- Al4As3GaP2(100) surface (I-4m2), 7.9 Å slab: DFT-r2SCAN valence band maximum below the vacuum level 5.68 eV
- rock-salt SrS (Fm-3m): SG4 average ε_∞ 4.812, long-wavelength index of refraction (isotropic average) 2.194, refractive index difference n_e − n_o 0.000 [observed: electronic permittivity 4.36 (rock-salt), refractive index 2.107 (B1, at 589 nm)]
- AsBa2 (Fm-3m): vdW-DF3-opt2 (remark: doubtful: it includes the strain energy of another functional's geometry) heat of formation -0.93 eV/atom
- A15 PdV3, Na incorporated on the vanadium sublattice (Na_V), 1 in every 24 substituted: DFT-HSE06 substitution energy 3.00 eV
- AlO3V(100) surface (P2_1/m), 19.6 Å slab: PBEsol+U (remark: not the ground state) magnetization M 0.40 Bohr magnetons per atom
- BaBiCdPSr(010) surface (Cmc2_1), 17.0 Å slab: HISS computed VBM–CBM gap 0.42 eV
- Al2CoNi2 (I4/mmm): DFT-PBEsol volume per atom 11.2 Å³ per atom
- YScAs (P4/nmm), (100) surface, 6.1 Å film: DFT-r2SCAN nearest-neighbor distance averaged over all atoms 2.857 Å, z_max − z_min of the slab's atomic positions 4.612 Å, minimum nearest-neighbour distance 2.772 Å
- BaSnZn (Cmc2_1): DFT-PBEsol cell parameter a 4.644 Å, cell length b 8.057 Å, unit cell dimension c 9.753 Å, mass per unit volume 5.850 g/cm3, nearest-neighbor distance averaged over all atoms 2.994 Å, mean bond length at the Ba site for 14-fold coordination 3.771 Å
- ZrTaIr6 (P4/mmm), neutral Ir vacancy (site 1 of 2), 32-atom cell, from the pure elements: DFT-r2SCAN ΔE_f 3.28 eV
- C3Ti2Zr(110) surface (I4/mmm), 4.4 Å slab: DFT-PBEsol work function 3.53 eV
- ordered TaW0.5Mo0.5 (F-43m), Ag incorporated on the Mo sublattice (AgMo), 1 in every 8 substituted: DFT-HSE06 density of states within about 0.4 eV of the Fermi energy 0.595 states/eV per atom
- α-MoO3 (Pnma), Mn incorporated on the Mo sublattice (MnMo), Mn doping level: 12.5%: DFT-r2SCAN total magnetization of the cell 1 μB, largest on-site spin moment 0.786 μB
- ClCuSe2 (P2_1/c), atomically thin sheet, 5 ML: HISS+SOC conduction band minimum below the vacuum level 4.90 eV
- Cu3SbSe4 (I-42m), Mn substituting for Sb, 1 in 4: DFT (LDA) (remark: doubtful: it includes the strain energy of another functional's geometry) substitution energy 0.31 eV
- AuBiPd2(110) surface (Fm-3m), 9.3 Å slab: DFT-HSE06 (remark: doubtful) density of states within about 0.2 eV of the Fermi energy 0.359 states/eV per atom